Computed values

Formula, Symmetry, Case, Method, Remark, Result
"GaN in the layered hexagonal phase constrained to stay flat, with As replacing 2.08% of the anions", -, "Ga₄₈N₄₇As supercell, cell shape and volume relaxed to zero stress", DFT-PBEsol, not checked against measurements, energy relative to the wurtzite phase 468.9 meV per formula unit
β-Si3N4, P63/m, "Ti on Si's site next to a vacancy of N, on the N site with 3 Si neighbours at a mean 1.73 Å, net spin 0 μB at charge -1 and 1 μB at charge -2, in a metastable form at charge -2", HISS, such values missed their lab check, "E_em^vert (e⁻ capture, initial q = -1) 1.43 eV; E_abs for electron photoemission to the conduction band from q = -2 (vertical) 2.77 eV; vertical photoluminescence energy for hole capture at charge -2 3.85 eV; vertical photoionization energy for hole emission from charge state -1 5.20 eV"
H at the Σ7 (321) symmetric tilt boundary with a [1̄11] tilt axis in fcc iridium, -, "interstitial, 3.62 solute atoms/nm²", PBEsol + Landauer transport, the same calculation in r2SCAN missed its lab check on pure metals' clean boundaries; may not be converged, solute-induced increase in specific grain boundary resistance -0.048 fΩ m²; areal resistance 0.676 fΩ m²; average electron reflection coefficient 57.7 %; ballistic Landauer conductance per unit area 0.8539 ×10¹⁵ S/m²
CH₃O* → HCHO* + H* on Al/Cu-terminated η2-CuAl(001) (axes b < c < a), -, -, r2SCAN+rVV10//rev-vdW-DF2, the same calculation in rev-vdW-DF2 missed its lab check, "intrinsic activation energy of the surface step, from the adsorbed reactant 1.42 eV"
supported Au_4 cluster on 1L SnS₂ (1T polytype), -, lowest in energy among the heaped or upright isomers, r2SCAN+rVV10, -, "min. d(Au–Au), intracluster 2.52 Å; d_min(S_surf) 2.25 Å; total Bader charge of the cluster -0.05 e; net Hirshfeld spin moment of the cluster 0.0 μB; binding energy of the cluster to the surface, relative to the free cluster in the same frozen geometry (positive if bound) 2.83 eV"
Zn replacing Hf near the interface of an amorphous HfO₂ layer on amorphous InGa₃Zn₂O₈, -, "a-InGa₃Zn₂O₈ side, 0.1 Å from interface 1, site with 6 O nearest neighbors", HISS, one site in one model; a metastable level in HSE06; includes a wider rearrangement of the stack; involves a charge at which the stack's own anions bond to each other; not converged with the cell's size; the same calculation in HSE06 missed its lab check, "E(+1/0) − E_V, with E_V of amorphous InGa₃Zn₂O₈ 2.31 eV"
"hydroxylated α-cristobalite SiO₂(101) (single silanols, 4.9 OH/nm²)", -, "C atom (in C4H13N2O3Si; bonded to 2 H, N and O) of the adsorbed product of the step O-SiH(NMe2)2* + O3 → O-SiH(NMe2)(NMeCH2-OOOH)* (earlier: SiH(NMe2)3 binds at O-H and loses NMe2 as HNMe2), at a coverage of 0.61/nm²", HSE06 ΔSCF on r2SCAN+rVV10 geometries, not checked against measurements; the product may have lower forms, C 1s CLS (ref.: C bonded to 3 H and N in SiH(NMe2)3 gas) 1.94 eV
cubic BN, -, "vanadium substituting for B, charge -1, spin 3/2, about C3v symmetry, nucleus: V with 4 N at 1.85 to 1.86 Å, part of the defect and with the most spin", PBEsol on HSE06 geometries, not checked against measurements, ⁵¹V quadrupolar coupling constant 7.14 MHz
gas-phase reaction TaH₂I₃ + H₂ → TaH₃I₂ + HI, -, -, ωB97M-V//ωB97X-D3(BJ), -, "transmission coefficient κ (Eckart tunneling, highest TS, 100 °C) 1.1; transmission coefficient κ (Eckart tunneling, highest TS, 200 °C) 1; transmission coefficient κ (Eckart tunneling, highest TS, 300 °C) 1; transmission coefficient κ (Eckart tunneling, highest TS, 400 °C) 1"
monoclinic HfO2, P21/c, "Sr on Hf's site next to interstitial F, in its lowest form at each charge", DFT-HSE06, it may have changed its form; not checked against measurements, "formation energy at -2% (001) biaxial strain relative to the unstrained crystal, charge state -3, Fermi level at the valence band maximum 599 meV"
"amorphous H₁₂Si₁₀₈ (a-Si:H, 10 at.% H)", -, "one Kr atom, lowest-energy interstitial site of one cell, centre 2.32 Å from the nearest pristine host atom, shortest contact with the host Kr···H 2.53 Å", r2SCAN+rVV10, not checked against measurements; a learned potential made the glass, "binding energy of the dissolved species in the host (free gas as zero, negative if bound) 0.19 eV; ZPE term in the dissolution energy 0.01 eV"
Ni₂Si, Pnma, "Rh substituting for Ni, most stable of the symmetry-inequivalent sites", optB86b-vdW on r2SCAN geometries, not checked against measurements, heat of solution of rhodium (references: bulk Rh and bulk Ni) -0.32 eV
amorphous HfO2 on amorphous SiO2, -, "interstitial O (charge 0; 0.7 Å into the amorphous SiO2 from the interface; nearest its centre are O at 0.0 Å, Si at 1.6 Å and Hf at 2.0 Å) in a stack", PBEsol on HSE06 geometries, atoms' shifts narrowly missed their lab check; one small model of the interface; includes a wider rearrangement of the stack; atoms move off their sites, "defect-induced O 1s BE shift without final-state effects (mean of 2 atoms 3.8 Å from the defect center) -0.08 eV; defect-induced Si 2p core-level binding-energy shift without final-state effects, for an individual atom 3.8 Å from the defect centre -0.08 eV"
reaction RuO(PhEt)* → RuO* + PhEt* on Ru(10-11), -, PhEt: ethylbenzene, harmonic transition-state theory on rev-vdW-DF2, "this method missed its lab check on barriers; an adsorbate's ring lies on the surface, and has nearly left its metal", log10 of the forward rate constant in s⁻¹ at 200 °C 9.8; log10 of the forward rate constant in s⁻¹ at 300 °C 10.3; log10 of the forward rate constant in s⁻¹ at 400 °C 10.7
dissociation of adsorbed BHOC(CH₃)(CHC(CH₃)(O)) into adsorbed BOC(CH₃)(CHC(CH₃)(O)) and an adsorbed H atom on the (111) surface of Pt, -, -, RPBE//rev-vdW-DF2, the saddle has no imaginary mode on a rigid slab, "intrinsic activation energy of the surface step, from the adsorbed reactant 0.09 eV"
Si₂V, P6₂22, "Fᵢ migration, along [001], the fastest diffusion direction", PBEsol + harmonic transition-state theory on rescaled r2SCAN geometries and vibrations, "not checked against measurements; most of the impurity would be trapped at vacancies, so a measured diffusivity would be lower; reaching this path from the most stable site may cost more", log₁₀[D(100 °C)/(m² s⁻¹)] -12.7; log₁₀[D(400 °C)/(m² s⁻¹)] -10.0; log₁₀[D(800 °C)/(m² s⁻¹)] -8.7; apparent activation energy of the diffusion coefficient at 400 °C 0.45 eV; log10 of the diffusion pre-exponential factor D_0 (m²/s) at 400 °C -6.6
wurtzite AlN, P63mc, "interstitial H next to interstitial N, charge +1, C1 symmetry, atom: the defect's N, with 1 H, 1 N and 2 Al as neighbours", DFT-r2SCAN, -, "Einstein wavenumber ν̃_E in the stiffest direction with the remaining atoms held fixed 996 1/cm; single-atom vibrational frequency along the axis of intermediate stiffness with all other atoms frozen 883 1/cm; ν̃_E (softest axis, all other atoms fixed) 636 1/cm"
reaction Co(acac)3* → Co(CH3C(O)CHC(CH2)O)(acac)2* + H* on Si-terminated CoSi2(111) precovered with 4.0 CH3 per nm², -, "1.49 nm² cell, acac: acetylacetonate", harmonic transition-state theory on RPBE//rev-vdW-DF2, "may be too fast, as any rise to the separated fragments isn't counted", "common logarithm of the reaction probability per surface collision from the gas phase at 300 °C, layer blocking not included -28.3"
the reaction SiIOCH(CH3)2* → CH3CH(CH3)O* + SiI* on Si/Ti-terminated Ti5Si3(0001), -, -, r2SCAN+rVV10//rev-vdW-DF2, "the same calculation in rev-vdW-DF2 missed its lab check; run without spin, with rev-vdW-DF2's change with spin added; the program warned about an electronic state; the barrier may be too low, as DFT didn't follow the whole path", "intrinsic activation energy of the surface step, from the adsorbed reactant 0.63 eV"
gas-phase oxidative addition of HF to Pt(CH₃)₂ to form PtH(CH₃)₂F, -, -, r2SCAN-D4//ωB97X-D3(BJ), the same calculation in ωB97M-V missed its lab check on transition metals' reaction enthalpies, enthalpy of reaction at 298 K -43.2 kJ/mol
gaseous SnMe3(OPh), -, name: trimethyl(phenoxo)tin, G0W0@ωB97X-D3(BJ)//ωB97X-D3(BJ), not checked against measurements, "negative of the energy of occupied level 8 relative to vacuum, counted from the highest, degenerate levels grouped 13.4 eV; negative of the energy of occupied level 9 relative to vacuum, counted from the highest, degenerate levels grouped 14.1 eV; negative of the energy of occupied level 10 relative to vacuum, counted from the highest, degenerate levels grouped 14.2 eV; negative of the energy of occupied level 11 relative to vacuum, counted from the highest, degenerate levels grouped 14.5 eV; negative of the energy of occupied level 12 relative to vacuum, counted from the highest, degenerate levels grouped 14.8 eV; negative of the energy of occupied level 13 relative to vacuum, counted from the highest, degenerate levels grouped 15.2 eV"
Al₅O₁₂Y₃ garnet, -, "Sc substituting for Al, substitutional site 16a, coordination number 6 with O ligands, mean bond length at the site 1.92 Å", DD-RSH-CAM, this charge state isn't settled, "d_min(Sc–O), q = +2 1.95 Å; off-center displacement of Sc (charge state +2) 0.27 Å; d_min(Sc–O), q = +1 2.07 Å; off-center displacement of Sc (charge state +1) 0.02 Å; d_min(Sc–O), q = 0 2.06 Å; off-center displacement of Sc (charge state 0) 0.00 Å"
amorphous HfOF₂, -, "reaction HfI4* → Hf vacancy + HfI4(g) at a top Hf atom (originally bonded to 6 F), 1.39 nm² slab cell", r2SCAN+rVV10, not checked against measurements; a state may be metastable; one site of one small amorphous model, etch product desorption energy 2.04 eV
gas-phase silylation Ni(CH2CHCH2)Cp + SiHCl3 → Ni(SiCl3)Cp + CH3CHCH2, -, -, ωB97X-D3(BJ), -, r(Ni–C) of the reacting bond in the first reactant 1.94 Å; first-reactant Mayer bond order for the Ni–C bond that undergoes reaction 1.96; Hirshfeld atomic charge on nickel in reactant 1 0.10 e; separation between the H and Si atoms of the second reactant's reacting bond 1.47 Å; Mayer bond order (MBO) of the reactive H–Si bond in the second reactant 0.94